Computed values

DFT-r2SCAN gives BaBiSeS (R3m) a DOS near EF (about ±0.2 eV) of 0.454 states/eV per atom and a Fermi-surface average of vF of 4.053 10⁵ m/s.

rSCAN gives FeZr2Ga2 (P4/mbm) a DOS near EF (about ±0.2 eV) of 0.632 states/eV per atom, a spin polarisation in the vicinity of the Fermi level of -14.78 % and a maximum spin magnetic moment on a single atom of 2.713 μB.

DFT-HSE06 predicts that Ta3Pd (Cmmm) (at 4 GPa) has a DOS near EF (about ±0.2 eV) of 0.775 states/eV per atom and a Fermi-surface average of vF of 4.666 10⁵ m/s.

DFT-r2SCAN predicts that RuNi3Al4 (P4/mmm) has a DOS near EF (about ±0.2 eV) of 0.441 states/eV per atom, a Voigt–Reuss–Hill shear modulus of 89.64 GPa, a Hill-averaged Young's modulus of 232.0 GPa, an elastic constant C11 of 335.1 GPa, an elastic constant C12 of 67.10 GPa and an elastic constant C13 of 157.6 GPa.

DFT-HSE06 gives ScP (P-6m2) (+1.5% axial strain in the [11-20] direction) a DOS near EF (about ±0.2 eV) of 0.060 states/eV per atom.

rSCAN predicts that SrCaPt4Sb4 (P4mm) (+4.5% biaxial strain parallel to (001)) (remark: doubtful) has a DOS near EF (about ±0.2 eV) of 0.503 states/eV per atom.

TPSS gives SnGe (P63mc) a DOS near EF (about ±0.2 eV) of 0.037 states/eV per atom.

DFT-r2SCAN gives MgMn4Ga3 (R-3m) a DOS near EF (about ±0.2 eV) of 0.476 states/eV per atom, a spin polarisation in the vicinity of the Fermi level of -43.36 % and a maximum spin magnetic moment on a single atom of 3.660 μB.

DFT-r2SCAN predicts that MnCo4Ni (P2/m) (lattice parameters set to MnCo4Pd values) has a DOS near EF (about ±0.2 eV) of 0.666 states/eV per atom, a spin polarisation in the vicinity of the Fermi level of -57.86 % and a maximum spin magnetic moment on a single atom of 3.711 μB.

vdW-DF2 predicts that LaIrAl6 (P4/mmm) has a DOS near EF (about ±0.2 eV) of 0.369 states/eV per atom.

LAK gives Pb2TeSe6 (P-31m) a DOS near EF (about ±0.2 eV) of 0.527 states/eV per atom.

DFT-PBEsol gives NbInF3 (Pm-3m) a DOS near EF (about ±0.2 eV) of 1.222 states/eV per atom.